Simulation summary

[transition-state theory on ωB97M-V//r2SCAN+rVV10] hydroxylated wurtzite ZnO(0001) with 5.6 bridging OH/nm², reaction O-H* + O-Zn(OH)* → (O)2Zn* + H2O (condensation; following O-H* + ZnMe2 → O-ZnMe* + CH4 and then O-ZnMe* + H2O → O-Zn(OH)* + CH4; the grafted Zn is bonded to one O and one OH of the surface), cell cross-section 1.08 nm² parallel to the surface (remark: not checked against measurements; may be largely strain; the polar slab has an unscreened field; the products lie above the transition state): decadic logarithm of the kinetic constant for passing over the barrier, k in s⁻¹, at 100 °C = -5.5, decadic logarithm of the kinetic constant for passing over the barrier, k in s⁻¹, at 200 °C = -1.7, decadic logarithm of the kinetic constant for passing over the barrier, k in s⁻¹, at 300 °C = 0.7, decadic logarithm of the kinetic constant for passing over the barrier, k in s⁻¹, at 400 °C = 2.4
[hybrid DFT (HSE06)] hafnium oxide (space group No. 29), Al–F defect pair (AlHf–FO), charge +1, spin 1/2, on the O site with 3 Hf at a mean 2.10 Å, about C1 symmetry, nucleus: O with 1 Al at 1.98 Å, 2 Hf at 2.08 to 2.25 Å and 1 O at 2.26 Å, 2.26 Å from the atom with the most spin (remark: a lower, rearranged state exists; the electron may be partly the host's own): local p-channel spin population (PAW-sphere projection) = 0.245 electrons
[HSE06 on r2SCAN+rVV10 geometries] SrTiO3/LaScO3 superlattice (perovskite structure, (001) orientation), monoclinic Pc, 1:1 cation planes per period, zero-stress geometry (remark: not checked against measurements): theoretical band gap Eg = 3.80 eV
[DFT (r2SCAN)] Al2Sc (space group No. 227), suspended (111)-oriented film, 2.84 nm in thickness,, 25-atomic-layer slab, Al-terminated on both sides, unrelaxed spacing of 1.64 Å to the subsurface Sc layer, T = 300 K, transport along [10-1], projected onto atomic spheres: layer-resolved ballistic conductance fraction (layer 1 from the top, Al plane) = 2.4 %, layer-resolved ballistic conductance fraction (layer 2 from the top, Sc plane) = 6.8 %, layer-resolved ballistic conductance fraction (layer 3 from the top, Al plane) = 0.5 %, layer-resolved ballistic conductance fraction (layer 4 from the top, Sc plane) = 7.5 %, layer-resolved ballistic conductance fraction (layer 5 from the top, Al plane) = 1.8 %, layer-resolved ballistic conductance fraction (layer 6 from the top, Sc plane) = 6.4 %
[r2SCAN+rVV10] one Pb atom on free-standing monolayer 1T-HfSe2 with one Se vacancy in the upper face, at the transition state for passing through: height relative to the layer mid-plane (negative below) = -1.13 Å, q_Bader(Pb) = 0.03 e, r_min(Pb–Se) = 2.58 Å, r_min(Pb–Hf) = 2.74 Å, energy required to deform the sheet = 3.71 eV
[r2SCAN ΔSCF on r2SCAN+rVV10 geometries] bare a-Al2O3, surface Al atom (bonded to 4 O; 2.4 Å below the adsorbate-free surface's top heavy atom) beside reacted InMe3 (split into C2H6In (on O) and CH3 (on Al)), areal coverage of 0.90 per square nanometer (remark: its lab check passed, but had no case like this; one small patch, and a learned potential made the glass; its calibration, in a metal, may not carry over; other products may be lower): Al 2p3/2 BE (vs. E_vac of the adsorbate-free surface, one-point calibration to experiment) = 80.33 eV
[HSE06 ΔSCF on r2SCAN geometries] zirconium silicate (space group No. 141), N–vacancy defect pair (NO–VO), charge +3, atom: N with 1 O at 1.56 Å, 1 Si at 1.81 Å and 2 Zr at 2.25 to 2.38 Å, part of the defect (remark: such values missed their lab check): N 1s BE shift referenced to the nitrogen-on-oxygen defect with charge -1 = 5.30 eV
[hybrid DFT (HSE06)] interstitial H near the interface of Al2SiO5 on GaN(0001), 2.4 Å into the GaN from interface 2, the N face, (000-1), of GaN against Al2SiO5, bonded to 1 Ga + 1 N at charge +1, bonded to 2 Ga at charge -1 (remark: one site in one model; a metastable level; this method missed its lab check): vertical charge transition level above the GaN VBM (charge 0 → -1) = 3.02 eV, E_rel (q: 0 → -1, after the vertical transition) = 1.14 eV, vertical charge transition level above the GaN VBM (charge -1 → 0) = 0.99 eV, E_rel (q: -1 → 0, after the vertical transition) = 0.89 eV, total mass-weighted displacement, 0/-1 = 2.3 amu^½ Å
[PBEsol ΔSCF on r2SCAN+rVV10 geometries] C-type (bixbyite) In2O3(111) without adsorbates, Ti atom (in Cl3Ti; bonded to 3 Cl, and to 3 O of the surface) of reacted TiCl4 (split into Cl3Ti (on In and O) and Cl (on In)), areal coverage of 0.56 per square nanometer (remark: not checked against measurements; other products may be lower; less sure, as electrons probably drifted into a level that the hole pulls down; less sure for a transition metal in a compound): shift in Ti 2p3/2 core ionisation energy relative to titanium attached to 4 Cl in TiCl4 gas = -1.93 eV
[DFT (PBEsol)] Ru (space group P63/mmc), randomly placed In atoms on Ru sites, 3.1 per 100 lattice sites: electronic density of states at the Fermi energy, N(EF) = 0.82 states/(eV atom)
[binary-encounter-Bethe (BEB) theory on G0W0 levels//ωB97X-D3(BJ)] gaseous SnCl(OH), name: chloro(hydroxo)tin (remark: this method missed its lab check): total electron-impact ionization cross section at the peak = 9.51 Å²
[r2SCAN on r2SCAN+rVV10 geometries] bare monoclinic ZrO2(-111), C atom (bonded to H, 2 C and Co; one of 5 alike) of intact adsorbed CoCp(CO)2, coverage 0.75 per nm² (remark: less sure, as electrons probably drifted into a level that the hole pulls down): C Bader charge (core-hole state, incl. hole charge) = -1.23 e, increase in the adsorbate's Bader electron population with the core hole (an overestimate of the charge transfer) = 0.21
[DFT (r2SCAN)] amorphous In-Zn oxide (In:Zn = 1:5), O atom (bonded to 2 In and 3 Zn at 2.10 to 2.41 Å), defect-free, quenched sample 6 (remark: such values missed their lab check; a learned potential made the glass): ¹⁷O quadrupolar coupling constant C_Q = 1.48 MHz, asymmetry parameter η of the electric field gradient tensor = 0.59
[r2SCAN+rVV10] bare a-InGaZnO4, etch step *GaF + HF(g) → *GaF-F + H (on 1 O), where F is shared with In (HF splitting its H-F bond; once the site has reacted with 1 HF), at a site with one Ga that starts bonded to O at 1.87, O at 1.89, O at 1.90, O at 1.94 and F at 2.20 Å, 1.16 nm² cell (remark: not checked against measurements; a barrierless path may exist; a higher saddle may lie on the way; one patch of a glass that a learned potential made; the reference surface relaxed to a lower form; the saddle covers only a later part of the step): activation energy Ea referenced to the path's starting point = 0.11 eV, transition state energy ETS referenced to the free reactants = -1.15 eV, overall forward barrier (maximum energy rise between any two states in reaction order) = 0.11 eV
[r2SCAN with HSE06 band edges] ordered Ga0.125Al0.875N (space group No. 8), Pb atom occupying an Al lattice site (PbAl), ordered alloy, Wyckoff position 2a, coordinated by 4 N at an average distance of 1.90 Å (remark: spin-orbit coupling matters here, and is left out; the host's gap may be too narrow; this method missed its lab check): ε(+1/0) − Ev = 3.32 eV, Ec − ε(+1/0) = 1.91 eV, ε(0/−1) − Ev = 3.64 eV, Ec − ε(0/−1) = 1.59 eV
[HSE06 + transition-state theory with r2SCAN prefactors] interstitial N2 in an amorphous In–Ga–Zn oxide with atomic ratio In:Ga:Zn = 1:4:1, mean over sites next to voids (remark: a learned potential made the glass; not checked against measurements; a lower hop is often missed; one hop doesn't show how mobile it is): log10 k for the minimum-barrier hop of N2 to a new site (k in s⁻¹), q = 0, at 100 °C = -13.3, log10 k for the minimum-barrier hop of N2 to a new site (k in s⁻¹), q = 0, at 250 °C = -5.9, log10 k for the minimum-barrier hop of N2 to a new site (k in s⁻¹), q = 0, at 400 °C = -1.8
[DFT (r2SCAN)] polar orthorhombic (Pca21) ZrO2 with Ca on 6.25% of the cation sites and Mo on 6.25% of the cation sites, stress-free, one quasi-random Zr28Ca2Mo2O64 cell: mean static relative permittivity at constant strain = 30.1, static dielectric constant for E ∥ a (long axis), clamped cell = 22.8, b-axis static k value at fixed strain = 31.9, static dielectric constant parallel to the polarization axis c at constant strain = 35.5
[transition-state theory with Eckart tunneling on PBE0-D3(BJ)//ωB97X-D3(BJ)] gas-phase reaction W(CH3)5F + HF → W(CH3)4F2 + CH4 (remark: the same calculation in ωB97M-V missed its lab check on rates): log₁₀ of the rate coefficient in cm³ molecule⁻¹ s⁻¹ at 100 °C in the high-pressure limit = -17.2, log₁₀ of the rate coefficient in cm³ molecule⁻¹ s⁻¹ at 200 °C in the high-pressure limit = -16.6, log₁₀ of the rate coefficient in cm³ molecule⁻¹ s⁻¹ at 300 °C in the high-pressure limit = -16.1, log₁₀ of the rate coefficient in cm³ molecule⁻¹ s⁻¹ at 400 °C in the high-pressure limit = -15.8
[rev-vdW-DF2] solid Gd(C11H21Si2)3 (C11H21Si2 has SMILES C[Si](C)(C)c1cc[c-]([Si](C)(C)C)c1), molecular solid in P21/c, primitive cell of 4 formula units, assumed to pack like the corresponding yttrium compound (remark: this method missed its lab check on differences between like compounds; this functional's sublimation energies depend on the pseudopotentials): electronic sublimation energy (no vibrational corrections) = 180.8 kJ/mol, ΔH_sub(298 K) estimated as ΔE_static − 2RT = 175.8 kJ/mol, energy required to separate the crystal into isolated molecules frozen at their crystal geometry = 191.0 kJ/mol, monomer relaxation energy E(optimized) − E(crystal geometry) = -10.2 kJ/mol
[hybrid DFT (HSE06)] aluminum nitride, Na atom occupying an Al lattice site (NaAl), q = +2, S = 1, approx. C3v (remark: the ground state is unsure; may be spin-contaminated): total spin population on the Al atoms = 0.01 electrons, total spin population on the N atoms = 1.91 electrons, total spin population on the Na atoms = 0.08 electrons
[HSE06 on r2SCAN geometries] amorphous Ga-Zn oxide (Ga:Zn = 5:1), O atom (neighbours Ga at 1.78 Å (which has 4 O), Ga at 1.82 Å (4 O); 2.51 Å from the defect) at an O vacancy with two H 3.8 and 4.0 Å away (charge +1; as unbonded H and H on metal; the missing O was bonded to 3 Ga; the metals nearest to the vacant site are Ga at 1.7 Å, Ga at 2.1 Å, Ga at 2.5 Å, Ga at 3.0 Å and Ga at 3.4 Å) (remark: a learned potential made the glass; this form is never the stable one in HSE06): A_iso(¹⁷O) = -8.2 MHz, smallest-magnitude ¹⁷O A-tensor principal component = 4.1 MHz, principal value of A(¹⁷O) with the second-largest magnitude = 4.6 MHz, principal value of A(¹⁷O) with the largest magnitude = -33.2 MHz
[r2SCAN+rVV10] layered hexagonal (held flat) GaN with Mg on 16.7% of the cation sites and Ti on 16.7% of the cation sites, clamped to the wurtzite phase's (0001) plane at -2% biaxial strain, one quasi-random Ga32Mg8Ti8N48 cell: Q_Bader(Ga), mean = 1.68 e, Q_Bader(Mg), mean = 1.70 e, Q_Bader(Ti), mean = 2.04 e, Q_Bader(N), mean = -1.74 e
[ωB97M-V/C-PCM//B3LYP-D4] hydrolysis of the B-O bond in B(OH)2-OSi(OH)3 (a borosilicate glass cluster model) by water in aqueous solution, 1 extra explicit H2O, pure water, associative mechanism (remark: this method missed its lab check): reactant-complex free energy at 25 °C, referenced to the free reactants = 10.2 kJ/mol, Gibbs energy of activation Δ‡G for TS1 measured from the isolated reactants (formation of the B-O bond, 25 °C) = 39.9 kJ/mol, G_rel of the intermediate (adduct, 25 °C, separated reactants as reference) = 39.1 kJ/mol, Gibbs free energy of TS2 (B–O bond cleavage with 2 H transfers) relative to the separated reactants at 25 °C = 85.8 kJ/mol, ΔGPC relative to isolated reactants (T = 25 °C) = 17.0 kJ/mol
[harmonic transition-state theory on rev-vdW-DF2] reaction Hf(CH3)Cp2* → Hf(CH3)(Cp)* + (Cp)* on Hf/N-terminated HfN(100) (remark: this method missed its lab check on barriers): log10 k_fwd (s⁻¹) at 200 °C = 3.1, log10 k_fwd (s⁻¹) at 300 °C = 4.9, log10 k_fwd (s⁻¹) at 400 °C = 6.3, log10 of the site-normalized backward rate constant in s⁻¹ at unit coverages, 300 °C = -3.7
[DFT (r2SCAN)] amorphous In-Ga-Zn oxide (In:Ga:Zn = 1:1:2), O atom (bonded to 2 Ga and 1 Zn; 3.70 Å from the defect) at interstitial H (charge -1; as a hydroxyl; nearest metals Ga at 2.3 Å, Zn at 2.5 Å, Ga at 2.5 Å, Ga at 2.8 Å and Zn at 3.0 Å) (remark: not checked against measurements; a learned potential made the glass; metals trap two of the electrons, and in HSE06 such forms are almost never as stable as charge +1; includes a lasting rearrangement of the glass; without the cell's charged background, about 0.2 eV higher per unit of positive charge; with the core hole its sign may differ): ΔEB(O 1s, initial state) with respect to the pristine-film O average = -0.40 eV, initial-state O 1s core-level binding energy shift relative to the same atom in the defect-free structure = -0.48 eV
[ωB97X-D3(BJ)] the product complex of the gas-phase protolysis Co(EtCp)2 + N2H4 → Co(NH2NH)(EtCp) + EtCpH, doublet; EtCpH: 1-ethylcyclopentadiene: Co–C distance (bond broken in the reaction) = 3.79 Å, Co-C Mayer bond order (bond broken by the reaction) = 0.00, H–N distance (bond broken in the reaction) = 2.50 Å, H-N Mayer bond order (bond broken by the reaction) = 0.00, Co-N internuclear distance for the bond formed in going from reactants to products = 1.85 Å, MBO(Co–N) for the bond formed during the reaction = 1.40
[DFT (PBEsol)] polar Pca2₁ phase of HfO2 with 6.25 cat.% Sc and 6.25 cat.% P, zero pressure, one Hf28Sc2P2O64 SQS (remark: not checked against measurements): lattice parameter a = 5.264 Å, b-axis lattice constant = 4.999 Å, c lattice parameter = 5.039 Å
[PBE0-D3(BJ)//ωB97X-D3(BJ)] gas-phase protolysis Ti(N(CH3)2)3Cp + HI → Ti(N(CH3)2)2CpI + HN(CH3)2 (remark: the same calculation in ωB97M-V missed its lab check on transition metals' reaction enthalpies): enthalpy of reaction at 298 K = -109.1 kJ/mol
[harmonic transition-state theory on optB88-vdW//rev-vdW-DF2] the reaction CN* → C* + N* on Sc/Si-terminated ScSi(010) (axes c < a < b) (remark: the same calculation in rev-vdW-DF2 missed its lab check on barriers): log10 k_fwd (s⁻¹) at 200 °C = -8.3, log10 k_fwd (s⁻¹) at 300 °C = -4.7, log10 k_fwd (s⁻¹) at 400 °C = -2.2
[HSE06 on r2SCAN geometries] In-Zn-O in the amorphous phase (In:Zn at. ratio 1:2), Zn atom (bonded to 4 O; 2.62 Å from the defect) at interstitial H (charge -1; as H on metal; nearest metals Zn at 1.6 Å, In at 1.9 Å, Zn at 2.1 Å, Zn at 2.6 Å and Zn at 3.2 Å) (remark: such values missed their lab check; a learned potential made the glass; usually not the lowest form at this charge): ⁶⁷Zn quadrupole coupling C_Q (eQV_zz/h) = 17.4 MHz
[r2SCAN-D4//ωB97X-D3(BJ)] gaseous AgBr, name: silver monobromide: AEA = 1.68 eV
[PBEsol on rescaled r2SCAN geometries] trimolybdenum silicide (space group No. 223), isolated [100] nanowire with a diameter of 0.78 nm, made, 16-atom Mo12Si4 repeat unit (remark: not checked against measurements): E − E_bulk per atom at 0 K = 1.526 eV/atom, (E − E_bulk)/A at 0 K (A the nominal surface area) = 3.30 J/m2